First-principles data

| crystal | case | theory | remark | result |
|---|---|---|---|---|
| bare InP(110) surface | etch step *In + *PH2 + HCl(g) → *In-Cl + PH3(g) (HCl turning PH2 into PH3; once the site has reacted with 2 HCl), 1.47 nm² surface cell | r2SCAN+rVV10 | the reference surface relaxed to a lower form | net Bader charge on the reacting P atom at the saddle point 0.83 e; net Bader charge on the reacting Cl atom at the saddle point -0.52 e; net Bader charge on the reacting H atom at the saddle point 0.30 e |
| otherwise clean In0.5Ga0.5P(110) | reaction H* + H* → H2(g) (recombinative desorption) at two bonded surface atoms (Ga-H and P-H), 1.36 nm² cell | r2SCAN+rVV10 | one random arrangement of the alloy | q_Bader of the reacting P atom at the TS -0.73 e; q_Bader of the reacting Ga atom at the TS 0.92 e |
| amorphous SiO₂ surface with an OH density of 4.1 nm⁻² | reaction O-H* + PCl3 → O-PCl2* + HCl, 1.45 nm² supercell | r2SCAN+rVV10 | one patch of a glass that a learned potential made; the slab has a lower form | Bader partial charge on the reacting P atom in the transition-state structure 1.51 e; Bader partial charge on the reacting Cl atom in the transition-state structure -0.54 e |